Calculated properties

Task: estimate the DFT (r2SCAN) result for a molybdenum dopant on a gallium site in AlGa7As8 [F-43m] (an ordered alloy, on the 4a site with 4 As neighbours at a mean 2.46 Å).
Answer: distance from the Mo atom to its nearest neighbour, As (charge +1) 2.48 Å, displacement of the Mo atom from the lattice site (charge +1) 0.06 Å, distance from the Mo atom to its nearest neighbour, As (charge -1) 2.43 Å and displacement of the Mo atom from the lattice site (charge -1) 0.00 Å

Task: estimate the hybrid DFT (HSE06) result for a molybdenum dopant on an aluminum site in Al2SbAs [P-4m2] (an ordered alloy).
Answer: distance from the Mo atom to its nearest neighbour, As (charge +1) 2.49 Å, displacement of the Mo atom from the lattice site (charge +1) 0.13 Å, distance from the Mo atom to its nearest neighbour, As (charge 0) 2.52 Å and displacement of the Mo atom from the lattice site (charge 0) 0.29 Å

Task: estimate the DD-RSH-CAM result for a molybdenum dopant on an indium site in Al3InAs4 [P-43m] (an ordered alloy).
Answer: distance from the Mo atom to its nearest neighbour, As (charge +1) 2.48 Å, displacement of the Mo atom from the lattice site (charge +1) 0.02 Å, distance from the Mo atom to its nearest neighbour, As (charge 0) 2.52 Å and displacement of the Mo atom from the lattice site (charge 0) 0.11 Å